## ScIn2N3 (P-3m1), Hf substituting for Sc, 1 in 4
AM05 results
remark: doubtful: it includes the strain energy of another functional's geometry
substitution energy E_sub: 0.80 eV

## TiCu4 (I4/m)
DFT-PBEsol results
bulk modulus: 163 GPa

## (11-20)-oriented rhombohedral InAsF6 surface (No. 148), thickness t = 11.4 Å
DFT-HSE06 results
ionization potential: 8.71 eV

## PbAt2 (P63mc)
DFT (LDA) results
hole effective mass (harmonic mean over directions): 0.535 m_e

## Ti2GaN (P63/mmc), Cr substituting for Ga, 1 in 8
DFT-r2SCAN results
DOS near EF (about ±0.4 eV): 0.423 states/eV per atom
spin polarization around the Fermi energy: -3.36 %
net μ_spin per cell: 3.144 Bohr magnetons
highest spin magnetic moment among all atomic sites: 3.546 Bohr magnetons

## trigonal Sn3SeTe2 (No. 164), S incorporated on the Se sublattice, 1 out of 4
DFT-PBEsol results
remark: doubtful
substitution energy E_sub: 0.06 eV

## (001)-oriented monoclinic Ti8ZnSb2 surface (No. 12), thickness t = 12.7 Å
DFT-HSE06 results
work function: 3.79 eV

## (110)-oriented cubic NaPbIrH6 surface (No. 216), thickness t = 7.8 Å
DFT-HSE06 results
calculated VBM–CBM gap: 2.69 eV

## Y2CuO4 (I4/mmm)
DFT-HSE06 results
calculated VBM–CBM gap: 0.00 eV

## Sc2Mn2Ga2C (C2/m)
PBEsol+DMFT results
highest long-lived on-site d-electron moment in the paramagnetic (PM) phase: 0.606 Bohr magnetons
largest unscreened (instantaneous) d-shell local moment: 2.082 Bohr magnetons
quasiparticle mass enhancement 1/Z: 1.541

## (001)-oriented tetragonal Pb3Sn2SeTe4 surface (No. 139), thickness t = 15.8 Å
DFT-PBEsol results
surface energy: 0.26 J m-2

## monoclinic Mo3WSe4S4 (No. 8)
MACE-MPA-0+D3(BJ) (machine-learned potential) results
formation energy: -0.82 eV per atom